Calculated properties

With HISS, we obtain for a V_O–F complex near the m-HfO₂(001)/a-SiO₂ interface (located in the monoclinic-phase HfO₂, 0.5 Å off interface #2) (remark: one site in one model; a metastable level in HSE06; the same calculation in HSE06 missed its lab check) an E_t − E_V (+1/0, m-HfO₂) of 4.71 eV.